Calculated properties

Q: What does DFT-PBE give for YScTa2O8 (P2) (remark: doubtful: it includes the strain energy of another functional's geometry)?
A: The energy of mixing from YTaO4 and ScTaO4 in the P2/c structure is 15.79 meV/atom.